DFT results

* InSnSb (space group I4mm, No. 107): PBEsol formation energy 0.0 eV per atom
* Pb$_5$SnS$_5$Se (space group P3m1, No. 156): r2SCAN (remark: doubtful: it includes the strain energy of another functional's geometry) formation energy -0.6 eV per atom
* Tl$_2$CoSnTe$_4$ (space group I-42m, No. 121): r2SCAN formation energy -0.2 eV per atom
* SmOH (space group R-3m): PBEsol formation energy -2.0 eV per atom
* Hf$_2$ZrMoO$_8$ (space group P-42m, No. 111): r2SCAN formation energy -3.4 eV per atom
* PbBi$_3$Fe$_3$TiO$_{12}$ (space group R3, No. 146): r2SCAN formation energy -1.7 eV per atom
* KZrS$_2$ (space group R-3m, No. 166): HSE06 (remark: doubtful: it includes the strain energy of another functional's geometry) formation energy -1.6 eV per atom
* MgSn$_4$Te$_5$ (space group I4/m, No. 87): HSE06 formation energy -0.4 eV per atom
* NiAgAl$_3$ (space group Cm, No. 8): rev-vdW-DF2 (remark: doubtful: it includes the strain energy of another functional's geometry) formation energy -0.2 eV per atom
* CuNiPt$_2$ (space group P-1, No. 2): r2SCAN (remark: doubtful) formation energy -0.1 eV per atom
* americium(III) iodide (space group P6$_3$/m, No. 176): r2SCAN formation energy -1.5 eV per atom
* ordered PbHf$_{0.5}$Ti$_{0.5}$O$_3$ (space group Fm-3m, No. 225): PBEsol formation energy -2.5 eV per atom
* Zr$_3$Ga$_3$Al$_2$ (space group Pmmm, No. 47): HSE06 formation energy -0.6 eV per atom
* V$_3$Rh (space group Pm-3n, No. 223): PBEsol formation energy -0.3 eV per atom
* ScAuCd (space group P4/mmm, No. 123): r2SCAN formation energy -0.5 eV per atom
* ZrTiSi (space group P4/nmm): RPA@r2SCAN formation energy -0.4 eV per atom
* GaBP$_2$ (space group P-4m2, No. 115): PBEsol+D3(BJ) formation energy -0.2 eV per atom
* Sr$_2$PtGe (space group R3m, No. 160): PBEsol formation energy -0.7 eV per atom
* Ga$_2$AlB$_2$Sb$_5$ (space group R3m, No. 160): PET-MAD-S 1.6 (machine-learned potential) formation energy 0.1 eV per atom
* K$_2$Sc$_2$Bi$_2$S (space group I4/mmm, No. 139): r2SCAN-L (remark: doubtful: it includes the strain energy of another functional's geometry) formation energy -1.1 eV per atom
* MgPt$_4$PdSb (space group P4/mmm, No. 123): SCAN (remark: doubtful: it includes the strain energy of another functional's geometry) formation energy -0.6 eV per atom
* Mn4HgGaC2 (space group P-6m2), spins ferromagnetic: r2SCAN (remark: doubtful) formation energy -0.1 eV per atom
* MgHgZn4Te6 (space group P3m1): PET-OMat-S+D3(BJ) (machine-learned potential) formation energy -0.4 eV per atom
* SrCu$_3$Al$_2$ (space group P6/mmm, No. 191): MS-PBEl formation energy -0.2 eV per atom